Sc-doped wurtzite GaN with Sc on 33.3% of cation sites, stress-free, one quasi-random Ga32Sc16N48 cell / DFT-PBEsol (remark: not checked against measurements) / c-axis longitudinal speed of sound under open-circuit conditions: 6.93 km s⁻¹
wurtzite AlN with Ca on 12.5% of the cation sites and Sn on 12.5% of the cation sites, stress-free, one quasi-random Al36Ca6Sn6N48 cell / DFT-PBEsol / c-axis longitudinal speed of sound under open-circuit conditions: 8.71 km s⁻¹
Li-Ti co-doped wurtzite AlN with 2.08% Li and 4.17% Ti on the cation sites, stress-free, one quasi-random Al45Ti2LiN48 cell / DFT (r2SCAN) / c-axis longitudinal speed of sound under open-circuit conditions: 10.71 km s⁻¹
Mg-doped wurtzite ZnO with Mg on 16.7% of cation sites, (0001) film at +2% biaxial strain, one quasi-random Zn40Mg8O48 cell / r²SCAN+rVV10 (remark: not checked against measurements) / c-axis longitudinal speed of sound under open-circuit conditions: 6.22 km s⁻¹
wurtzite AlN with Zn on 25% of the cation sites and Sn on 25% of the cation sites, stress-free, one quasi-random Al24Zn12Sn12N48 cell / hybrid DFT (HSE06) / c-axis longitudinal speed of sound under open-circuit conditions: 8.06 km s⁻¹
Zn-Zr co-doped wurtzite GaN with 12.5% Zn and 12.5% Zr on the cation sites, stress-free, one quasi-random Ga36Zn6Zr6N48 cell / DFT-PBEsol (remark: not checked against measurements) / c-axis longitudinal speed of sound under open-circuit conditions: 6.92 km s⁻¹
Al₀.₇₅Sc₀.₂₅N (wurtzite), Si content 6.25% of cation sites, compensating cation vacancies 2.08% of cation sites, (0001) film at -3% biaxial strain, one quasi-random Al32Sc12Si3N48 cell / DFT (r2SCAN) (remark: not checked against measurements) / c-axis longitudinal speed of sound under open-circuit conditions: 9.85 km s⁻¹
wurtzite GaN with Lu on 16.7% of the cation sites, (0001) film at +3% biaxial strain, one quasi-random Ga40Lu8N48 cell / DFT (LDA) (remark: not checked against measurements) / c-axis longitudinal speed of sound under open-circuit conditions: 6.37 km s⁻¹